- monoclinic AlCl₃ (space group C2/m): r2SCAN+rVV10 formation energy per atom -1.86 eV atom⁻¹ [experimental value: formation enthalpy = -704.2 kJ/mol (298.15 K)]
- monoclinic (C₄H₄N₂)(I₂) (space group C2/m): r2SCAN+D4 formation energy per atom 0.09 eV atom⁻¹
- orthorhombic ScYO₃ (space group Ibca): DFT-r2SCAN formation energy per atom -3.83 eV atom⁻¹
- Rb2K2O(O2) (space group Cmmm): DFT-r2SCAN formation energy per atom -1.08 eV atom⁻¹
- LaRhPb (space group P-62m): DFT-PBE formation energy per atom -0.66 eV atom⁻¹
- cubic GaTiAu₂ (space group Fm-3m): DFT-PBE formation energy per atom -0.32 eV atom⁻¹
- rhombohedral WCa₃O₆ (space group R3): DFT-r2SCAN formation energy per atom -3.04 eV atom⁻¹ [experimental value: WCa3O6 (P21/c): formation enthalpy = -2933 kJ/mol (298 K)]
- ReP2O7 (space group R-3): r2SCANh formation energy per atom -2.12 eV atom⁻¹